Simulation summary

| Formula | Symmetry | Case | Functional | Share of the lattice thermal conductivity that is tunnelling between modes at 300 K by the Boltzmann equation in a learned potential [%] | Share of the heat-carrying phonons' scattering that is by four-phonon collisions at 300 K by the Boltzmann equation in a learned potential [%] | Free path beyond which half of the heat is carried at 300 K by the Boltzmann equation in a learned potential [nm] | Lattice thermal conductivity along a at 300 K by the Boltzmann equation in a learned potential [W/(m K)] | Lattice thermal conductivity along b at 300 K by the Boltzmann equation in a learned potential [W/(m K)] | Lattice thermal conductivity along c at 300 K by the Boltzmann equation in a learned potential [W/(m K)] |
|---|---|---|---|---|---|---|---|---|---|
| Li3Lu3Mo2O12 | Ia-3d | temperature: 300 | Boltzmann equation in PET-MAD, on a structure that the potential relaxed and DFT didn't | 45.78 | 7.9 | 23.3 | 2.04 | 2.04 | 2.04 |
| MgBeTeS | R3m | temperature: 300 | Boltzmann equation in PET-MAD, on a structure that the potential relaxed and DFT didn't | 0.25 | 8.0 | 107.0 | 31.12 | 31.12 | 17.72 |
| BaSrScGaO5 | Cm | temperature: 300 | Boltzmann equation in PET-MAD, on a structure that the potential relaxed and DFT didn't | 35.11 | 14.6 | 2.4 | 1.79 | 1.36 | 1.82 |
| La2Mo3O12 (lanthanum(III) molybdate) | C2/c | temperature: 300 | Boltzmann equation in PET-MAD, on a structure that the potential relaxed and DFT didn't | 30.68 | 8.3 | 12.2 | 1.53 | 1.31 | 1.22 |